DFT results

Calculations on B4Co4Zn (space group Immm) with r²SCAN yield a largest site-resolved magnetic moment of 0.96 μ_B, a magnetization of 0.00 T, a magnitude of the spin polarization at the Fermi level of 0.00 % and an energy change from FM to the most stable non-FM ordering of -48 meV per magnetic atom.
With r²SCAN, we obtain for the Li3Ni2Zn8 (110) surface (space group I-43m) (remark: on (110), O next to Li and Ni, H to Ni) a r²SCAN barrier height ΔE‡ for dissociating adsorbed H2O of 0.64 eV and a transition-state (TS) energy for H2O splitting at the r2SCAN level of -0.05 eV.
Calculations on As16Mg4MoSn6Zn5 (space group P-4) with r2SCAN+rVV10 yield a V/N of 26 Å^3/atom.
With r²SCAN, we obtain for C12Sn2Ta13 (space group P-3m1) a mass density of 13.25 g/cm^3, a cohesive energy Ec of 8.07 eV/atom and a DOS at the Fermi level of 0.282 per eV per atom.
With HSE06, we obtain for Lu2CrO6 (space group C2/c) a computed band gap of 3.0 eV.
With r²SCAN, we obtain for LaPdZn (space group Pnma) a shear elastic modulus of 14 GPa and a tensile modulus of 41 GPa.
Calculations on Hg2TiV3W6 (space group P4/nmm) with r²SCAN yield a V/N of 16 Å^3/atom.
With r2SCANh, we obtain for PrRhTe (space group F-43m) a mass density of 8.32 g/cm^3 and an energy relative to competing phases of -58 meV/atom.
Calculations on NaZn5S5I (space group Pca21) with r2SCAN+rVV10 yield a V/N of 22 Å^3/atom.
Calculations on BiF6PbRb (space group Cm) with r2SCAN+U yield an incompressibility of 53 GPa.
With r²SCAN, we obtain for AlHN4ThY2 (space group I4/mcm) a mass density of 7.27 g/cm^3, an energy relative to competing phases of 114 meV/atom and a cohesive energy Ec of 5.97 eV/atom.
Calculations on Ag4C3Ti4 (space group R-3m) with r²SCAN yield a V/N of 14 Å^3/atom.
With r2SCAN+rVV10, we obtain for V2Te3 (space group C2/m) a total magnetic moment per atom of 0.8 μB/atom.
With r2SCAN+rVV10, we obtain for the Ga3InSe5 (001) surface (space group C2) a surface energy per unit area of 0.5 J/m².
With r²SCAN, we obtain for Ru2Ta (space group Pnma) a total magnetic moment per atom of 0.0 μB/atom.
Calculations on the (0001) surface of CoGaAl2O6 (space group R3) (no spin) with r²SCAN yield a surface energy per unit area of 1.5 J/m².
With r²SCAN, we obtain for the Ag2CuTaTe4 (100) surface (space group P-42m) a surface energy per unit area of 0.3 J/m².
Calculations on F3La2Sb (space group P-3m1) with r2SCAN+rVV10 yield a shear elastic modulus of 32 GPa and a tensile modulus of 87 GPa.
Calculations on C24HgO48Sn11 (space group C2) with r2SCAN+rVV10 yield a V/N of 13 Å^3/atom.
Calculations on wurtzite BeSe (space group P63mc) with HSE06 yield a total magnetic moment per atom of 0.0 μB/atom.
Calculations on CuHfKTe3 (space group Cmcm) with r2SCAN+rVV10 yield an incompressibility of 32 GPa.
Calculations on the Ge30Sb7 (001) surface (space group P2/m) with r2SCAN+rVV10 yield a surface energy per unit area of 0.6 J/m².
With r²SCAN, we obtain for AlGa3Mo (space group R-3m) a mass density of 5.53 g/cm^3, an energy relative to competing phases of 62 meV/atom, a cohesive energy Ec of 3.70 eV/atom and a DOS at the Fermi level of 0.03 per eV per atom.
Calculations on the Al3Cu4 (010) surface (space group Cmcm) with r²SCAN yield a surface energy per unit area of 1.1 J/m².
With r²SCAN, we obtain for UCr4C4 (space group I4/m) a largest site-resolved magnetic moment of 1.46 μ_B, a magnetization of 0.00 T and a magnitude of the spin polarization at the Fermi level of 0.00 %.
With r2SCAN+rVV10, we obtain for Na7Cu2Ag2TlAs4 (space group Cm) a mass density of 4.81 g/cm^3, an energy relative to competing phases of 34 meV/atom and a cohesive energy Ec of 2.70 eV/atom.
With the RPA on parting layers (on PBEsol's orbitals, with r2SCAN+D4's spacing and relaxation), we obtain for Al2CuHO4 (space group P21/m) a RPA exfoliation energy of 84.3 meV/Å^2.
With r²SCAN, we obtain for Au16C18PSiZr36 (space group Pm) a V/N of 17 Å^3/atom.
Calculations on BSi2Zr6 (space group P-62m) with r²SCAN yield a mass density of 6.05 g/cm^3, an energy relative to competing phases of 68 meV/atom, a cohesive energy Ec of 6.18 eV/atom and a DOS at the Fermi level of 0.80 per eV per atom.
Calculations on the Ga16O29V2 (0001) surface (space group P321) with r2SCAN+rVV10 yield a semilocal IP of 9.41 eV and an EA (semi-local DFT) of 5.97 eV.
With r²SCAN, we obtain for full-Heusler Co2FeSn (elements: metals) a minimum site-exchange energy of two unlike atoms of 0.90 eV.
Calculations on InMg4SbTe4 (space group Cmc21) with HSE06 yield an enthalpy of formation of -0.8 eV/atom.